crystal, case, theory, remark, "Ca dopant segregation energy referenced to the mid-film position, negative for favorable segregation [eV per Ca]"
isolated slab with 6 metal-atom layers built from bulk ferroelectric Pca21 HfO₂ in the (100) orientation, "clean 1×2 slab, polar direction c, 1 V_O and 1 substitutional Ca on Hf sites per 51 Å² cell, dopants in cation layer 2 (surface = 1)", r2SCAN+rVV10, this method missed its lab check; includes a move of the O vacancy to the surface; the doped film is only metastable with the dopants in the middle; includes a rearrangement of a face with the dopants in the middle, -0.747